Simulation summary

DFT (r2SCAN) gives CrWN₂ (P3̄m1, No. 164) a volume of 9.4 Å³/atom.
DFT (r2SCAN) gives a ScCo₂Ge(1 1 0) slab (Fm3̄m, No. 225) a work function of 3.90 eV.
DFT (r2SCAN) gives TcRu3 (Pmm2) a shear modulus of 206 GPa and a Young's modulus of 514 GPa.
r²SCAN+rVV10 predicts that Ag₂TiSnO₆ (Pmmn, No. 59) has a net moment of 0.00 μB/atom.
r²SCAN+rVV10 predicts that Na₄MgWO₆ (C2/m, No. 12) has an energy of formation of -2.28 eV/atom.
DFT (r2SCAN) gives YAgIn (Pnma, No. 62) (no spin) a volume of 23.6 Å³/atom.
hybrid DFT (HSE06) predicts that B11O3S9 (P3) has a computed band gap of 3.54 eV.
LDA+U, by the generalised Bloch theorem predicts that NaFeGa₄O₈ (P2/m, No. 10) has a period of the spin spiral, by the generalised Bloch theorem of 8 Å.
r²SCAN+rVV10 gives Hf2S5 (Cmcm) a density of 5.23 g/cm³, an energy above competing phases of 65 meV/atom and a cohesive energy of 5.61 eV/atom.
DFT (r2SCAN) gives In2IrO5 (Cc) (remark: the magnetic order is undecided) a magnetisation of 0.04 T, a size of the spin polarisation at Fermi level of 5 % and a lead of parallel spins over the best other order of 3 meV per magnetic atom.
r²SCAN+rVV10 predicts that MoAu₅P₄ (P4/mmm, No. 123) has a density of 11.28 g/cm³, an energy above competing phases of 253 meV/atom, a cohesive energy of 3.89 eV/atom and a states at Fermi level of 0.28 per eV per atom.
DFT (r2SCAN) predicts that the (041) surface of NbW2CoB3 (Cmcm) has a surface energy of 3.57 J/m2.
r²SCAN+rVV10 predicts that TaPtTe₃ (C2/m, No. 12) has a density of 9.24 g/cm³, an energy above competing phases of 46 meV/atom, a cohesive energy of 4.81 eV/atom and a states at Fermi level of 0.16 per eV per atom.
DFT (r2SCAN) gives LiBe4H5(BH4)4 (P4/nmm) a bulk modulus of 4 GPa.
DFT (r2SCAN) gives Ba3NiPd5 (Cm) a density of 8.84 g/cm³, an energy above competing phases of 57 meV/atom, a cohesive energy of 3.97 eV/atom and a states at Fermi level of 0.17 per eV per atom.
DFT (r2SCAN) gives HfTi₅Cr₆Ge₆ (P6̄2m, No. 189) a largest atomic moment of 2.45 μB, a magnetisation of 0.45 T, a size of the spin polarisation at Fermi level of 2 % and a lead of parallel spins over the best other order of 87 meV per magnetic atom.
DFT (r2SCAN) predicts that a Mn₄Co₃Ni(1 1 0) slab (P4/mmm, No. 123) has a surface energy of 2.08 J/m2.
r²SCAN+U predicts that tetragonal KCrF₃ has an energy of formation of -2.87 eV/atom.
r²SCAN+U predicts that Ga2VO4 (Imma) has a computed band gap of 0.00 eV.
r²SCAN+U gives Fe₃Mo₅O₁₂ (P1, No. 1) a shear modulus of 62 GPa and a Young's modulus of 169 GPa.
DFT (r2SCAN) predicts that YInW₂N₆ (Pmc2₁, No. 26) has a volume of 12.3 Å³/atom.
r²SCAN+rVV10 gives Al₂Te₂S (Imm2, No. 44) a volume of 30.1 Å³/atom.
r²SCAN+U predicts that BaLaAgFeO₅ (P4/nmm, No. 129) has a net moment of 0.00 μB/atom.
r²SCAN+U predicts that Ti₂RuO₆ (Cmmm, No. 65) has an energy of formation of -2.60 eV/atom.
r²SCAN+rVV10 gives LiTlBr₄ (I4̄, No. 82) a density of 4.69 g/cm³, an energy above competing phases of 25 meV/atom and a cohesive energy of 2.59 eV/atom.
DFT (r2SCAN) predicts that FePd₂Al₃ (P3̄m1, No. 164) has a density of 7.10 g/cm³, an energy above competing phases of 43 meV/atom, a cohesive energy of 4.60 eV/atom and a states at Fermi level of 0.34 per eV per atom.
r²SCAN+rVV10 predicts that a RbK₂I₂(0 0 1) slab (P4/nmm, No. 129) has a work function of 2.34 eV.
DFT (r2SCAN) gives PbSi₆ (R3̄m, No. 166) a volume of 22.1 Å³/atom.
r²SCAN+rVV10 predicts that BaSr2Pb2Sn4 (C2/m) has a bulk modulus of 38 GPa.
r²SCAN+U gives Na₂MnNb₂O₅ (R3m, No. 160) a largest atomic moment of 3.82 μB, a magnetisation of 0.00 T and a lead of parallel spins over the best other order of -257 meV per magnetic atom.
r²SCAN+U+rVV10 gives CrSnSeO₄ (P1, No. 1) a volume of 13.6 Å³/atom.
r²SCAN+rVV10 predicts that CuGa₂RhS₅ (Cmc2₁, No. 36) has an energy of formation of -0.71 eV/atom.